Simulation summary

triclinic C$_{12}$H$_{16}$ClCuN$_{4}$O$_{5}$ [P$\bar{1}$]
functional: r²SCAN+rVV10
avg. Bader charge (N): -0.85 e
avg. Bader charge (H): 0.07 e
avg. Bader charge (Cu): 0.83 e
avg. Bader charge (C): 0.29 e
avg. Bader charge (O): -1.08 e
avg. Bader charge (Cl): 3.30 e

tetragonal Sc$_{2}$TiCu [P4/mmm]
functional: r²SCAN
formation energy per atom: -0.06 eV atom⁻¹

hexagonal Mg$_{3}$PdPt$_{2}$In$_{3}$ [P$\bar{6}$2m]
functional: r²SCAN
avg. Bader charge (Mg): 1.60 e
avg. Bader charge (Pd): -1.29 e
avg. Bader charge (Pt): -1.93 e
avg. Bader charge (In): 0.11 e

tetragonal Mg$_{2}$HfPd$_{3}$ [P4/mmm]
functional: r²SCAN
remark: metallic, and in good metals electrons carry most of the heat
Pugh ratio (K/G): 2.93
compressional wave velocity: 4.20 km s⁻¹
shear-wave speed c$_{s}$: 2.03 km s⁻¹
mean sound velocity v$_{m}$: 2.28 km s⁻¹
Debye temperature: 265 K
minimum lattice contribution to the thermal conductivity: 0.70 W/(m·K)

Rb3BeH5 [I4/mcm]
functional: r²SCAN + SOC
r2SCAN E$_{g}$ w/ SOC: 3.85 eV

tetragonal Rb$_{2}$PdCl$_{2}$F$_{4}$ [I4/mmm]
functional: r²SCAN
m$_{e}$* (DOS): 1.2 m₀
electron effective density of states (Nc) at 300 K: 3.3e+19 per cm³
energy separation to the next conduction band: 0.81 eV
hole effective mass: 3.7 m₀
effective hole mass for density of states calculations: 5.6 m₀
hole effective density of states (Nv) at 300 K: 3.3e+20 per cm³

trigonal La$_{9}$Al$_{3}$N$_{2}$ [P$\bar{3}$m1]
functional: r²SCAN
formation energy per atom: -0.66 eV atom⁻¹

tetragonal La$_{4}$PdZn$_{3}$ [P4/mmm]
functional: r²SCAN
C$_{11}$: 80.5 GPa
C$_{12}$: 42.4 GPa
C$_{13}$: 42.2 GPa
C$_{33}$: 75.1 GPa
C$_{44}$: 17.5 GPa
C$_{66}$: 31.1 GPa

orthorhombic C$_{2}$H$_{8}$I$_{3}$N [Pccn]
functional: r²SCAN+rVV10
shortest H–N distance: 1.03 Å
shortest C–H distance: 1.09 Å
shortest H–I distance: 2.90 Å
d$_{NN}$(I–I): 2.93 Å

tetragonal YSn$_{2}$Bi [P4/mmm]
functional: r²SCAN+rVV10
perceptual lightness L*: 87
a* coordinate in CIELAB color space: 0.00
colour coordinate b*: 1
C* (CIELAB color): 1

monoclinic BiKrF$_{7}$ [P2$_{1}$/c]
functional: r²SCAN+rVV10
electron effective mass m*: 3.40 m₀

orthorhombic La$_{3}$Pd$_{2}$Au$_{9}$ [Immm]
functional: r²SCAN
number of electrons in occupied 5d states per Au atom: 9.7
DOS-weighted average of E − E$_{F}$ over occupied Au 5d states: -4.63 eV